Simulation summary

formula  method  remark  result
Al2Ge2O7(100) with a NbGa3(101) overlayer  r²SCAN+rVV10  this method failed a lab check: work of separation  work of interfacial separation 1.61 J m-2
P-3m1 Hf2N2S(0001) on R-3m Sb2Te3(0001)  r²SCAN+rVV10  -  work of interfacial separation 0.379 J m-2; shortest interfacial contact distance 3.05 Å; interface dipole potential step ΔV 0.570 eV
PdSi(111) with a Rh2P(111) overlayer  r²SCAN+rVV10  -  work of interfacial separation 2.92 J m-2; shortest interfacial contact distance 2.24 Å; ΔΦ (Rh2P relative to PdSi) -0.179 eV
TlI(001) with a KI(100) overlayer  r²SCAN+rVV10  -  work of interfacial separation 0.236 J m-2; shortest interfacial contact distance 3.46 Å; interface dipole potential step ΔV -0.500 eV
Hf3Te2(001) with a VB(010) overlayer  r²SCAN+rVV10  -  work of interfacial separation 1.69 J m-2; shortest interfacial contact distance 2.54 Å; ΔΦ (VB relative to Hf3Te2) 0.182 eV
KYS2(10-14) with a CuAl(11-2) overlayer  r²SCAN+rVV10  this method failed a lab check: work of separation  work of interfacial separation 0.891 J m-2
CuInS2(110) with a La2Hf2O7(110) overlayer  r²SCAN+rVV10  -  work of interfacial separation 0.738 J m-2; shortest interfacial contact distance 2.09 Å; interface dipole potential step ΔV -1.78 eV
Ru(0001) with a tetragonal MoO2(100) overlayer, fit 2  r²SCAN+rVV10  -  work of interfacial separation 2.56 J m-2; shortest interfacial contact distance 2.05 Å; ΔΦ (MoO2 relative to Ru) 1.10 eV
MgCl2(0001) with a NaRhO2(0001) overlayer  r²SCAN+rVV10  -  work of interfacial separation 0.224 J m-2; shortest interfacial contact distance 2.92 Å; interface dipole potential step ΔV 0.00769 eV
P42/mnm MoO2(100) on P2/c InTaO4(010)  r²SCAN+rVV10  this method failed a lab check: work of separation  work of interfacial separation 1.19 J m-2
Fm-3m YSb(100) on Pm-3n Cr3Si(110), fit 4  r²SCAN+rVV10  -  work of interfacial separation 2.41 J m-2; shortest interfacial contact distance 2.54 Å; ΔΦ (YSb relative to Cr3Si) -0.121 eV
P4bm Ba2TiSi2O8(100) on P63/mmc MoSe2(0001)  r²SCAN+rVV10  -  work of interfacial separation 0.277 J m-2; shortest interfacial contact distance 3.00 Å; interface dipole potential step ΔV -0.438 eV